First-principles data

* ordered Ba$_{0.5}$Sr$_{0.5}$TiO$_{3}$ in Pmm2, -1% biaxial strain in the (100) plane: PBEsol lattice constant b 7.782 Å
* HfSi$_{5}$N$_{8}$ in R$\bar{3}$m: PBEsol hole mass (harmonic mean over directions) 0.614 m_e, shear modulus (Hill average) 191.8 GPa, Young's modulus (Hill average) 464.9 GPa, elastic constant C11 558.9 GPa, elastic constant C12 142.9 GPa
* Sr2TiNbO6 in P4/mmm, -3% biaxial strain in the (001) plane, other dimensions held: r²SCAN+rVV10 (remark: doubtful: the k-mesh, or the interpolation on it, may be too coarse) density of states within about 0.2 eV of the Fermi level 0.185 states/eV per atom
* Ta$_{2}$Nb$_{3}$TiC$_{6}$ in Pm: PBE (remark: doubtful: it includes the strain energy of another functional's geometry) formation energy -0.71 eV/atom